When MgLuScIn in F-43m is calculated with rev-vdW-DF2, the D(E) averaged from about 0.2 eV below to about 0.2 eV above E_F is 0.776 states/eV per atom and the Fermi velocity averaged over the Fermi surface is 2.963 10⁵ m/s.

When LuSeF in Cmcm is calculated with PBEsol, the largest normal-mode wavenumber at the simulation cell's Brillouin-zone center is 486.3 cm-1.